gaseous BaH2⁺, doublet, rearranged, cation of: barium dihydride by ωB97X-D3(BJ) → shortest d(Ba–H) 3.074 Å, bond angle ∠(H–Ba–H) 14 deg